Computed values

With DFT (r2SCAN), we obtain for WAl2O6(1 0 0) in Pnma an E_surf of 1.0 J/m^2. Calculations on TiPdSrBaO6 in F-43m with r²SCAN+rVV10 yield a volumetric mass density of 6.41 g/cc, an energy above the convex hull of competing phases of 40 meV atom⁻¹ and a cohesive energy of 5.65 eV per atom.